binary-encounter-Bethe (BEB) theory on G0W0 levels//ωB97X-D3(BJ) run on gaseous TaCl3(NMe2), name: trichloro(dimethylamido)tantalum (remark: not checked against measurements) finished: electron-impact total ionization cross section (TICS) at 50 eV = 22.7 Å², electron-impact total ionization cross section (TICS) at 70 eV = 23.7 Å², electron-impact total ionization cross section (TICS) at 100 eV = 22.7 Å², electron-impact total ionization cross section (TICS) at 200 eV = 17.7 Å², electron-impact total ionization cross section (TICS) at 500 eV = 10.2 Å², electron-impact total ionization cross section (TICS) at 1000 eV = 6.16 Å²
binary-encounter-Bethe (BEB) theory on G0W0 levels//ωB97X-D3(BJ) run on gaseous TaCl2I, name: dichloroiodotantalum (remark: not checked against measurements; a ground state's spin is unsure) finished: electron-impact total ionization cross section (TICS) at 50 eV = 17.2 Å², electron-impact total ionization cross section (TICS) at 70 eV = 17.4 Å², electron-impact total ionization cross section (TICS) at 100 eV = 16.3 Å², electron-impact total ionization cross section (TICS) at 200 eV = 12.2 Å², electron-impact total ionization cross section (TICS) at 500 eV = 6.89 Å², electron-impact total ionization cross section (TICS) at 1000 eV = 4.11 Å²
binary-encounter-Bethe (BEB) theory on G0W0 levels//ωB97X-D3(BJ) run on gaseous Hf(NEtMe)2, name: bis(ethylmethylamido)hafnium (remark: not checked against measurements) finished: electron-impact total ionization cross section (TICS) at 50 eV = 28.9 Å², electron-impact total ionization cross section (TICS) at 70 eV = 29.8 Å², electron-impact total ionization cross section (TICS) at 100 eV = 28.5 Å², electron-impact total ionization cross section (TICS) at 200 eV = 22.1 Å², electron-impact total ionization cross section (TICS) at 500 eV = 12.8 Å², electron-impact total ionization cross section (TICS) at 1000 eV = 7.70 Å²
binary-encounter-Bethe (BEB) theory on G0W0 levels//ωB97X-D3(BJ) run on gaseous Ga(OiPr)2, name: diisopropoxogallium (remark: not checked against measurements) finished: electron-impact total ionization cross section (TICS) at 50 eV = 22.5 Å², electron-impact total ionization cross section (TICS) at 70 eV = 24.1 Å², electron-impact total ionization cross section (TICS) at 100 eV = 23.7 Å², electron-impact total ionization cross section (TICS) at 200 eV = 19.3 Å², electron-impact total ionization cross section (TICS) at 500 eV = 11.7 Å², electron-impact total ionization cross section (TICS) at 1000 eV = 7.25 Å²
binary-encounter-Bethe (BEB) theory on G0W0 levels//ωB97X-D3(BJ) run on gaseous BMe(OH), name: hydroxo(methyl)boron (remark: not checked against measurements) finished: electron-impact total ionization cross section (TICS) at 50 eV = 6.69 Å², electron-impact total ionization cross section (TICS) at 70 eV = 7.14 Å², electron-impact total ionization cross section (TICS) at 100 eV = 7.00 Å², electron-impact total ionization cross section (TICS) at 200 eV = 5.62 Å², electron-impact total ionization cross section (TICS) at 500 eV = 3.33 Å², electron-impact total ionization cross section (TICS) at 1000 eV = 2.03 Å²
binary-encounter-Bethe (BEB) theory on G0W0 levels//ωB97X-D3(BJ) run on gaseous Ti(NH2)(NMe2)2, name: amidobis(dimethylamido)titanium (remark: not checked against measurements) finished: electron-impact total ionization cross section (TICS) at 50 eV = 23.8 Å², electron-impact total ionization cross section (TICS) at 70 eV = 25.1 Å², electron-impact total ionization cross section (TICS) at 100 eV = 24.4 Å², electron-impact total ionization cross section (TICS) at 200 eV = 19.4 Å², electron-impact total ionization cross section (TICS) at 500 eV = 11.4 Å², electron-impact total ionization cross section (TICS) at 1000 eV = 6.94 Å²
binary-encounter-Bethe (BEB) theory on G0W0 levels//ωB97X-D3(BJ) run on gaseous Zr(MeCp)Me, name: methyl(methylcyclopentadienyl)zirconium (remark: not checked against measurements) finished: electron-impact total ionization cross section (TICS) at 50 eV = 24.6 Å², electron-impact total ionization cross section (TICS) at 70 eV = 25.3 Å², electron-impact total ionization cross section (TICS) at 100 eV = 24.0 Å², electron-impact total ionization cross section (TICS) at 200 eV = 18.5 Å², electron-impact total ionization cross section (TICS) at 500 eV = 10.6 Å², electron-impact total ionization cross section (TICS) at 1000 eV = 6.40 Å²
binary-encounter-Bethe (BEB) theory on G0W0 levels//ωB97X-D3(BJ) run on gaseous Ir(NH2)3, name: triamidoiridium (remark: not checked against measurements) finished: electron-impact total ionization cross section (TICS) at 50 eV = 16.7 Å², electron-impact total ionization cross section (TICS) at 70 eV = 17.4 Å², electron-impact total ionization cross section (TICS) at 100 eV = 16.8 Å², electron-impact total ionization cross section (TICS) at 200 eV = 13.3 Å², electron-impact total ionization cross section (TICS) at 500 eV = 7.85 Å², electron-impact total ionization cross section (TICS) at 1000 eV = 4.76 Å²